DFT results

DFT-HSE06 predicts that N(O)-Zr(Hf) in monoclinic HfO2 in P21/c (charge 0, spin 1/2, on the O site with 3 Hf at a mean 2.08 Å, about C1 symmetry, nucleus: O with 3 Hf at 2.04 to 2.14 Å, 2.8 Å from the atom with the most spin) (remark: this charge is never the stable one) has a PAW-sphere p spin population of the atom of 0.025 electrons.
DFT-HSE06 gives S(N)-Si(Al) in w-AlN (charge +1, spin 1/2, about Cs symmetry, nucleus: N with 1 Si at 1.78 Å and 3 Al at 1.93 Å, 1.78 Å from the atom with the most spin) a PAW-sphere p spin population of the atom of 0.021 electrons.
DFT-HSE06 predicts that La on Al's site next to Y on Al's site in α-Al2O3 in R-3c (charge +1, spin 1/2, about C1 symmetry, nucleus: O with 3 Al at 1.87 to 1.97 Å, 1 O at 2.12 Å and 1 Y at 2.51 Å, with the most spin) has a PAW-sphere p spin population of the atom of 0.406 electrons.
DFT-HSE06 predicts that a Sr(Zr) center in monoclinic O2Zr (charge -1, spin 1/2, about C1 symmetry, nucleus: O with 2 Zr at 2.04 to 2.11 Å, 1 O at 2.09 Å and 1 Sr at 2.38 Å, with the most spin) (remark: this charge is never the stable one) has a PAW-sphere p spin population of the atom of 0.479 electrons.